MnSbS$_2$Cl [Pnma] by DFT (r2SCAN) (remark: not the ground state) → cell parameter a 9.556 Å, lattice parameter b 3.813 Å, cell length c 12.36 Å
SrMgPdGe$_2$ [I$\bar{4}$m2], cadmium substitutional on palladium (CdPd), 1 in every 5 substituted by DFT (r2SCAN) → cell parameter a 4.348 Å, cell length c 11.24 Å, average distance from the impurity site to the 4 nearest atoms 2.778 Å, volumetric strain based on volume per atom 2.161 %
CdZn$_5$Se$_4$Te$_2$ [P31m] by DFT-PBEsol → cell parameter a 7.154 Å, cell length c 6.797 Å, crystal density 5.568 g/cc, mean nearest-neighbour distance 2.489 Å, average distance from Te to its 4 nearest neighbors 2.612 Å
Ga$_3$Al$_3$P$_2$As$_4$ [Pm] by DFT (r2SCAN) → cell parameter a 5.598 Å, lattice parameter b 3.963 Å, cell length c 11.88 Å
Ca2Au8Sn [P-1] by DFT-PBEsol → cell parameter a 4.968 Å, lattice parameter b 5.662 Å, cell length c 8.420 Å
Mn$_2$Fe$_4$PdNi$_5$ [P2/m], chromium substitutional on manganese (CrMn), 1 in every 4 substituted by DFT-PBEsol (remark: doubtful) → cell parameter a 5.013 Å, lattice parameter b 3.580 Å, cell length c 7.935 Å, average distance from the impurity site to the 12 nearest atoms 2.510 Å, volumetric strain based on volume per atom 0.341 %
La$_9$In$_3$O$_2$ [P$\bar{3}$m1] by DFT (r2SCAN) → cell parameter a 7.229 Å, cell length c 8.871 Å
Pd$_2$AuSi$_4$ [R$\bar{3}$m], aluminum substitutional on silicon (AlSi) (7-fold site), 1 in every 28 substituted by DFT (r2SCAN) → cell parameter a 3.887 Å, cell length c 26.29 Å, average distance from the impurity site to the 7 nearest atoms 2.597 Å, volumetric strain based on volume per atom 0.148 %